{"formula": "cubic BeCo2Si", "sg": "Fm-3m", "case": "neutral V_Be center, relative to the pure elements, supercell of 32 atoms", "xc": "PET-OMat-S (machine-learned potential)", "formation energy [eV]": 1.22}
{"formula": "orthorhombic PbO", "case": "neutral V_Pb center, 32-atom host supercell, Pb-rich regime", "xc": "r2SCAN", "remark": "doubtful: it includes the strain energy of another functional's geometry", "formation energy [eV]": 3.91}